Calculated properties

DFT-PBEsol predicts that Ru (No. 225) (fully relaxed (111)[1-10] shear deformation) (remark: the same calculation in r2SCAN missed its lab check; in r2SCAN an instability sets in before the peak) has a τ_ideal (true shear stress, first peak) of 27.4 GPa.
RPBE predicts that GeTe (No. 160) (polar rhombohedral, shear system (11-20)[-1101], other five stress components relaxed) (remark: the same calculation in r2SCAN missed its lab check; the structure may change to another form before the highest stress) has a τ_ideal (true shear stress, first peak) of 1.51 GPa.
DFT-r2SCAN predicts that SiO2 (P41212) (α-cristobalite structure, in shear on (010) along [100], other stresses relaxed) (remark: this method missed its lab check; in r2SCAN an instability sets in before the peak; the crystal gives way abruptly) has a τ_ideal (true shear stress, first peak) of 17.0 GPa.
optB88-vdW gives hafnium sulfide (HfS2) (No. 164) (1T phase, slip plane (0001), shear direction [-1100], remaining stresses relaxed to zero) (remark: the same calculation in r2SCAN+rVV10 missed its lab check; the indices depend on the axes' setting, which may be turned 180° about c from the usual one) a τ_ideal (true shear stress, first peak) of 0.86 GPa.